Computed values

DFT-PBEsol predicts that B segregated at the Σ3 (111)[1-10] symmetric tilt grain boundary in fcc Rh (one solute atom per 0.75 nm²) (remark: the same calculation in r2SCAN missed its lab check) has an E<sub>seg</sub>,min (from a bulk Rh interstitial site, negative if bound) of 0.00 eV.
DFT-PBEsol predicts that O at the Rh(111)/bcc Ta(110) coincidence interface (one solute atom per 0.75 nm², matched at 6:5 surface cells, rotated by 19.5°, Ta strained by -0.4% and -2.4%) (remark: not checked against measurements; an idealized interface, with no sites tried inside the Ta) has an E<sub>seg</sub>,min (from a bulk Rh interstitial site, negative if bound) of -4.72 eV.
DFT-r2SCAN gives O at the Rh(111)/TiN(001) coincidence interface (substituting on the most compressed Rh site, one solute atom per 1.00 nm², matched at 16:11 surface cells, rotated by 4.3°, TiN strained by 2.4% and -0.8%) (remark: not checked against measurements; an idealized interface, with no sites tried inside the TiN; the solute relaxes over 1 Å off that site) a segregation energy relative to an interstitial site in bulk Rh (negative = favorable segregation) of -0.32 eV.